DFT results

crystal & space group & method & largest atomic magnetic moment [μ_B] & volume magnetization μ$_{0M}$ [T] & spin polarization ratio at the Fermi energy (absolute value) [%] & ferromagnetic stabilization energy relative to the lowest competing magnetic order [meV per magnetic atom] \\
\hline
Fe$_2$MgSr & No. 139 & r²SCAN & 3.13 & 0.76 & 15 & 18 \\